First-principles data

amorphous oxide with a metal composition of In:Ga:Zn = 5:1:6, O atom (of those within 4 Å) whose 1s level changes most at an O vacancy (charge +2) by r2SCAN with half a core hole (remark: such values missed their lab check; a learned potential made the glass; some sites aren't minima in HSE06; some sites include a lasting rearrangement of the glass) => change in centroid energy of an atom's O K-edge absorption on introducing the defect, average of 16 sites -0.16 eV, O K-edge absorption centroid shift relative to the same atom without the defect, minimum over 16 sites -0.55 eV, O K-edge absorption centroid shift relative to the same atom without the defect, maximum over 16 sites 0.27 eV, standard deviation (1σ) of the O K-edge absorption centroid shift over 16 sites 0.23 eV
amorphous oxide with a metal composition of In:Ga:Zn = 2:1:1, O atom (of those within 4 Å) whose 1s level changes most at an O vacancy (charge +2) by r2SCAN with half a core hole (remark: such values missed their lab check; a learned potential made the glass; some sites aren't minima in HSE06; some sites include a lasting rearrangement of the glass) => change in centroid energy of an atom's O K-edge absorption on introducing the defect, average of 16 sites -0.08 eV, O K-edge absorption centroid shift relative to the same atom without the defect, minimum over 16 sites -0.55 eV, O K-edge absorption centroid shift relative to the same atom without the defect, maximum over 16 sites 0.62 eV, standard deviation (1σ) of the O K-edge absorption centroid shift over 16 sites 0.30 eV
InGaZnO4 in a low-density amorphous state at 5.24 g/cm³, hydroxyl's O at interstitial H (charge +1) by r2SCAN with a full core hole (remark: such values missed their lab check; a learned potential made the glass; some sites aren't minima in HSE06; some sites include a lasting rearrangement of the glass) => change in centroid energy of an atom's O K-edge absorption on introducing the defect, average of 16 sites 0.79 eV, O K-edge absorption centroid shift relative to the same atom without the defect, minimum over 16 sites 0.46 eV, O K-edge absorption centroid shift relative to the same atom without the defect, maximum over 16 sites 1.09 eV, standard deviation (1σ) of the O K-edge absorption centroid shift over 16 sites 0.18 eV, 3-site average of the K-edge NEXAFS centroid shift for O bonded to 1 Ga and 1 Zn, with respect to the same atom in the defect-free cell 0.77 eV, 3-site average of the K-edge NEXAFS centroid shift for O bonded to 2 In and 1 Zn, with respect to the same atom in the defect-free cell 0.73 eV